Simulation summary

Calculations on a 2D form of monoclinic Mn2 S6 Ta1 (C2/m) (1-layer) with r2SCAN+rVV10 yield an average nearest-neighbour interatomic distance of 2.346 angstrom, a geometric thickness (center to center of the outermost atoms) of 2.949 angstrom, a lattice parameter a of 3.347 angstrom and a unit-cell parameter b of 17.22 angstrom.
Calculations on the monoclinic Ni1 O4 W1(001) surface (P2₁/c) (thickness t = 5.0 Å) with HSEsol yield a largest single-site spin moment (m_max) of 1.711 Bohr magnetons.